Calculated properties

formula & symmetry & case & theory & remark & result \\
\hline
amorphous oxide of In and Zn in the atomic ratio 1:2 & - & Zn atom (bonded to 4 O at 1.92 to 2.12 Å), pristine structure from quench run 4 & LAK on r²SCAN geometries & such values missed their lab check; a learned potential made the glass & C_Q (e²qQ/h) of ⁶⁷Zn -25.0 MHz \\
HfZrO4 & Pc & La on Zr's site next to interstitial H, polar orthorhombic phase, Hf and Zr in alternate (001) planes, charge 0, atom: O with 1 Hf at 2.02 Å, 1 Zr at 2.07 Å and 1 La at 2.21 Å, 2.2 Å from the defect & PBEsol ΔSCF on r²SCAN geometries & such values missed their lab check & O 1s XPS chemical shift vs. the equivalent site in the defect-free crystal -0.24 eV; O 1s BE shift referenced to the mean over O sites in the pristine host -0.46 eV \\
amorphous oxide of Ga and Zn in the atomic ratio 1:5 & - & O atom (bonded to 1 Ga and 3 Zn; 3.95 Å from the defect) at interstitial H (charge -1; as H on metal; nearest metals Zn at 1.6 Å, Zn at 1.7 Å, Zn at 2.7 Å, Zn at 2.9 Å and Zn at 3.0 Å) & HSE06 on r²SCAN geometries & such values missed their lab check; a learned potential made the glass; usually not the lowest form at this charge; includes a lasting rearrangement of the glass & ¹⁷O QCC (C_Q) -3.49 MHz \\
a-Al2O3 on a-In3GaZn2O8 & - & Ga atom (bonded to 4 O at 1.85 to 1.93 Å; 2.4 Å from the defect's centre; 1.2 Å into the amorphous In3GaZn2O8 from the interface) at an O vacancy (charge 0; 0.6 Å into the amorphous In3GaZn2O8 from the interface) in a stack & r²SCAN ΔSCF on HSE06 geometries & atoms' shifts narrowly missed their lab check; one small model of the interface & Ga 2p core-electron binding energy shift (ΔCEBE), zeroed at the interior average of the amorphous In3GaZn2O8 film without the defect 0.41 eV \\
amorphous oxide of In and Ga in the atomic ratio 3:1 & - & O atom (bonded to 4 In; 3.96 Å from the defect) at interstitial H (charge +1; as a hydroxyl; nearest metals In at 2.6 Å, In at 2.6 Å, In at 2.6 Å, In at 2.8 Å and In at 3.2 Å) & r²SCAN & not checked against measurements; a learned potential made the glass; includes a lasting rearrangement of the glass; without the cell's charged background, about 0.2 eV higher per unit of positive charge; with the core hole its sign may differ & O 1s XPS binding energy shift (initial-state approximation) referenced to the mean of all O sites in the defect-free film 0.23 eV; defect-induced initial-state shift in the O 1s binding energy of the same atom -0.01 eV \\
monoclinic ZrO2 & P21/c & Pb on Zr's site & DD-RSH-CAM & - & r_min(Pb–O), charge state q = 0 2.10 Å; distance of the Pb atom from the lattice site, charge 0 0.04 Å; r_min(Pb–O), charge state q = -2 2.25 Å; distance of the Pb atom from the lattice site, charge -2 0.13 Å \\
corundum (alumina) & - & Ge_Al–La_Al complex, most stable geometry for each charge state & DD-r²SCAN & not checked against measurements & double donor level (2+/1+) above Ev 1.44 eV; shift per unit pressure of the (+2/+1) defect level measured from the valence band edge, ET − EV -9 meV/GPa; shift per unit pressure of the (+2/+1) trap depth measured from the conduction band edge, EC − ET 59 meV/GPa \\
MoO2Br2(a) → MoO2Br(a) + Br(a) on Si-terminated t-MoSi2(112) predosed to a coverage of 5.6 I atoms/nm² & - & supercell area of 1.24 nm² & r²SCAN+rVV10//rev-vdW-DF2 & the same calculation in rev-vdW-DF2 missed its lab check on clean surfaces' barriers; the surface itself rearranges; the layer rearranges into a higher form than its reference, and a lower one may exist; the search may have missed a lower arrangement of the layer & activation energy from the adsorbed reactant 1.20 eV; Ea,app (from the gas-phase reactant) -1.50 eV; transition-state energy relative to that on the clean surface, both referenced to the gas phase 1.92 eV \\
reaction CoCp2* → Co(cyclo[CCHCHCHCH])(Cp)* + H* on Co/Si-terminated CoSi(100) precovered with 1.9 (Cp) per nm² & - & supercell area of 1.56 nm² & harmonic transition-state theory on rev-vdW-DF2 & this method missed its lab check on clean surfaces' barriers; any barrier to entering the layer is left out; may be too fast, as any rise to the separated fragments isn't counted & log10 of the unblocked reaction probability per gas-surface encounter at 300 °C (no blocking by the layer) 0.0 \\
zinc oxide & - & Na_Zn–Na_Zn complex, charge -1, spin 1/2, about Cs symmetry, nucleus: O with 2 Zn at 1.98 Å and 2 Na at 2.25 to 2.27 Å, with the most spin & r²SCAN on HSE06 geometries & - & oxygen-17 quadrupole coupling constant (QCC) -6.98 MHz; spin density integrated over the atom's Voronoi cell 0.502 electrons \\
MoO(OH)I2* dissociation into MoOI2* and OH* on Mo(111) & - & - & harmonic transition-state theory on r²SCAN+rVV10//rev-vdW-DF2 & the same calculation in rev-vdW-DF2 missed its lab check on barriers; a bond is so stretched that an adsorbate may be little more than its pieces & base-10 logarithm of the per-site reverse rate constant in s⁻¹ at 300 °C and unit coverages 10.8 \\
shorted capacitor of tetragonal (P4mm) PbTiO3 (001) on SrO-ended SrRuO3(001) and under Ir(001) & - & N = 17 cation planes, TiO2 termination, cubic-perovskite SrRuO3 and fcc Ir strained into registry with the film, abrupt monodomain model, down-polarized, counting from the top interface & r²SCAN+rVV10 & not checked against measurements & DOS(EF) of cation plane 7 0.00012 per eV per cation; DOS(EF) of cation plane 8 0.00011 per eV per cation; DOS(EF) of cation plane 9 0.0054 per eV per cation; DOS(EF) of cation plane 10 0.00076 per eV per cation; DOS(EF) of cation plane 11 0.074 per eV per cation; DOS(EF) of cation plane 12 0.0026 per eV per cation \\
wurtzite AlN with Ca on 25% of the cation sites and Sn on 25% of the cation sites & - & stress-free, one quasi-random Al24Ca12Sn12N48 cell, single domain & HSE06 & not checked against measurements & stress-form piezoelectric constant (e33) 1.54 C/m2; stress-form piezoelectric constant (e31) -0.60 C/m2; stress-form piezoelectric constant (e15) -0.36 C/m2; e31,f -1.28 C/m2 \\
NbP & I41md & free-standing 1.09 nm thick (112) film, 10 atomic layers, unlike faces with the top one Nb-terminated, with 3.4 H atoms/nm² adsorbed in an ordered layer on the top face & PBEsol + non-self-consistent spin-orbit coupling on rescaled r²SCAN geometries & functionals differ widely on its moments & Fermi-level DOS normalized per conductor atom 0.468 states/(eV atom) \\
amorphous SiO2 with 4.1 Si-CH3 per nm² & - & one impact of a neutral 15 eV Ar atom, incident along the normal, on a line that passes 0.98 Å from H 1.2 Å above the top and 1.54 Å from H 1.4 Å above the top, slab at 0 K, depths below the host's highest atom, negative above it & r²SCAN molecular dynamics & the total energy wasn't well conserved; one trajectory, not a mean; a learned potential made the glass & E_kin,proj(t = 1.3 fs) 15.00 eV; E_kin,proj(t = 8.8 fs) 14.77 eV; E_kin,proj(t = 16.3 fs) 13.54 eV; E_kin,proj(t = 25.3 fs) 10.05 eV; E_kin,proj(t = 31.3 fs) 7.65 eV; E_kin,proj(t = 35.8 fs) 6.05 eV \\
magnesium oxide & - & point defect Pt_Mg, charge -2, atom: O with 4 Mg at 1.90 to 2.13 Å and 1 Pt at 2.03 Å, 2.0 Å from the defect & PBEsol ΔSCF on r²SCAN geometries & such values missed their lab check & O 1s core-level shift relative to the perfect crystal -1.23 eV \\
molybdenum monocarbide & #187 & Ni diffusion via vacancies, substitutional on the Mo site, paired with V_Mo & PBEsol on r²SCAN geometries & not checked against measurements & binding energy of the solute–vacancy pair (positive values mean binding) 0.36 eV \\
elementary step H2* → 2H* on Ru(0001) in the presence of 2.9 CH2CHCH2* per nm² & - & supercell area of 1.02 nm² & rev-vdW-DF2 & - & transition-state H–H bond length for the bond being broken 1.11 Å; absolute value of the transition-state imaginary frequency, frozen slab 650 cm^-1; net Bader charge on the adsorbate in the activated complex -0.16 e \\
InGaZnO4 (amorphous, OH coverage 6.9 nm⁻²) & - & reaction OH* + EtOH → OEt* + H2O (surface group's replacement), cell area 1.16 nm² & r²SCAN+rVV10 & one patch of a glass that a learned potential made; so low a frequency is only rough & saddle-point imaginary-mode frequency (lower bound) 163 cm^-1 \\
carbon & #227 & B_C–C_i complex, most stable geometry for each charge state & DD-r²SCAN & - & lowest principal value of the defect elastic dipole, q = +1, Fermi energy at the valence-band maximum (expansion positive) 17.2 eV; intermediate principal value of the elastic dipole tensor (positive = expansive) for charge state +1, Fermi level at the VBM 27.6 eV; largest elastic dipole eigenvalue at charge +1, Fermi energy at the valence-band maximum (positive if the lattice expands) 51.9 eV \\
substitutional Sn on the Ga site near the a-SiO2/a-InGaZnO4 interface, model 2 & - & at a depth of 3.5 Å in amorphous InGaZnO4 from interface 1, 4-fold coordinated by O & r²SCAN & one site in one model; shallow levels aren't counted & stable charge q between the valence and conduction band edges of a-InGaZnO4 1 e \\
clean (110) surface of InP & - & reaction AsH3(g) → AsH2* + H* (dissociative adsorption; AsH2 goes to the In atom and H to the P atom) at two top atoms that face each other across a trough (bare In and bare P), cell area 1.47 nm² & RPBE//r²SCAN+rVV10 & not checked against measurements & energy change on reactant adsorption (adsorbed minus separated) -0.09 eV; product energy relative to the isolated reactants -0.20 eV \\
a-In–Ga–Zn–O with cation ratio In:Ga:Zn = 2:3:1 & - & O atom (bonded to 2 In, 1 Ga and 1 Zn; 2.90 Å from the defect) at interstitial H (charge -1; as H on metal; nearest metals In at 1.8 Å, Ga at 1.9 Å, In at 2.5 Å, Zn at 2.6 Å and In at 3.2 Å) & r²SCAN & not checked against measurements; a learned potential made the glass; usually not the lowest form at this charge; without the cell's charged background, about 0.2 eV higher per unit of positive charge; with the core hole its sign may differ & O 1s XPS binding energy shift (initial-state approximation) referenced to the mean of all O sites in the defect-free film 0.97 eV; defect-induced initial-state shift in the O 1s binding energy of the same atom 0.15 eV \\
Ru_Al at the coincidence-site-lattice interface between Al-terminated θ-CuAl2(001) and Ta-terminated WC-type TaN(0001) & - & substituting at the most open Al lattice site, areal density one solute per 1.08 nm², 3:15 cell matching, rotation angle 15°, TaN in-plane strains of 0.1% and -3.7% & r²SCAN & not checked against measurements; an idealized interface, with no sites tried inside the TaN & energy of the segregated solute minus that of the solute on a substitutional site in bulk CuAl2 -0.36 eV \\
amorphous SiOCN network in which 11% of the atoms are hydrogen (simulation cell Si40O40N18C10H14) & - & reaction Si-O + HBr → Si-Br + H-O of one molecule with one Si-O bond, single reaction site picked for a low TS: breaking bond 1.63 Å, first shell of attacked Si 4 O, first shell of leaving O 2 Si, angle at leaving atom 144° & rev-vdW-DF2 on r²SCAN+rVV10 geometries & barely checked against measurements; the glass is a bond-switching model; probably about 0.2 eV too low, to judge by coupled cluster on molecules & energy of the transition state with respect to the separated reactants (free molecule and glass) 0.33 eV; Ea (from the molecule's lowest state next to the bond) 0.93 eV \\
Mg-containing symmetric tilt CSL boundary Σ13 (510)[001] in fcc-Al & - & occupying Al lattice sites, 2.46 solutes per nm² & LAK + Landauer transport & the same calculation in r2SCAN missed its lab check on pure metals' clean boundaries; may not be converged & solute contribution to the specific grain boundary resistance 0.025 fΩ m²; specific resistance 0.330 fΩ m²; R̄ 32.1 %; areal Landauer conductance 0.9714 ×10¹⁵ S/m² \\
amorphous In-Ga-Zn oxide (In:Ga:Zn = 2:1:1) & - & In atom (with a share of the trapped electrons; neighbours O at 2.10, 2.14, 2.23 and 2.36 Å; nearest metal In at 2.86 Å; 3.39 Å from the defect) at interstitial H (charge -1; as a hydroxyl; nearest metals Zn at 2.6 Å, Ga at 2.7 Å, In at 2.7 Å, In at 2.7 Å and Zn at 3.1 Å) & r²SCAN & a learned potential made the glass; it may ionize in a larger cell; metals trap two of the electrons, and in HSE06 such forms are almost never as stable as charge +1 & ns(defect) − ns(no defect) within the same atom's sphere 0.17 \\
IrAl & #221 & bound He–vacancy pair, with the vacancy on the Al site, & RPBE on rescaled r²SCAN geometries & not checked against measurements; the real crystal is probably full of vacancies, unlike this ideal one & log₁₀ cv for 50% He trapping at 100 °C (cv in vacancies per host atom) -54.0; log₁₀ cv for 50% He trapping at 400 °C (cv in vacancies per host atom) -29.7; log₁₀ cv for 50% He trapping at 800 °C (cv in vacancies per host atom) -18.5 \\
a-In–Ga–Zn–O with cation ratio In:Ga:Zn = 1:4:1 & - & In atom (bonded to 5 O; 3.00 Å from the defect) at interstitial H (charge -1; as H on metal; nearest metals In at 1.8 Å, In at 3.0 Å, Ga at 3.1 Å, Ga at 3.2 Å and Ga at 3.2 Å) & r²SCAN & not checked against measurements; a learned potential made the glass; usually not the lowest form at this charge; includes a lasting rearrangement of the glass; without the cell's charged background, about 0.2 eV higher per unit of positive charge; with the core hole its sign may differ & In 1s XPS binding energy shift (initial-state approximation) referenced to the mean of all In sites in the defect-free film 0.52 eV; defect-induced initial-state shift in the In 1s binding energy of the same atom 0.34 eV \\
decomposition of Si2H6* to SiH3SiH2* + H* over silicon-terminated NbSi2(10-12) with preadsorbed fluorine (16.3 atoms/nm²) & - & supercell area of 1.53 nm² & r²SCAN+rVV10//rev-vdW-DF2 & the same calculation in rev-vdW-DF2 missed its lab check on clean surfaces' barriers; the surface itself rearranges; it may split as it lands; the layer has a lower arrangement that the search missed; the layer rearranges into a higher form than its reference, and a lower one may exist; may include a further rebuilding of the surface & activation energy from the adsorbed reactant 1.69 eV \\
beta-Si3N4 & P63/m & Hg on Si's site, charge +1, spin 3/2, about C1 symmetry, nucleus: Si with 4 N at 1.71 to 1.75 Å, 4.2 Å from the atom with the most spin, mean of 2 alike & PBEsol on HSE06 geometries & the ground state is unsure & spin density integrated over the atom's Voronoi cell 0.002 electrons \\
α-In2Se3-type AlGaSe3 QL, atomic order Se-Al-Se-Ga-Se (bottom first) & - & polar form with its fourfold metal at the bottom, uniform polarization reversal at fixed lattice & r²SCAN+rVV10 & not checked against measurements & energy barrier to reverse the polar form 8.23 meV per 5-atom cell; switching barrier, reversed → polar form 338.93 meV per 5-atom cell \\